With PBEsol, we obtain for ZrSn<sub>2</sub> (Cmcm) (remark: without LO-TO splitting) a highest Γ-point phonon frequency of 198 cm^-1.
Calculations on ScRhNiCd (F-43m) with LDA (remark: without LO-TO splitting) yield a highest Γ-point phonon frequency of 230 cm^-1.